{"formula": "Al₂B₂N₃As", "sg": "Pmm2", "case": "8 GPa", "xc": "DFT (PBEsol)", "remark": "doubtful: the gap is so narrow that the bands may be inverted", "average electron effective mass [m_e]": 0.12}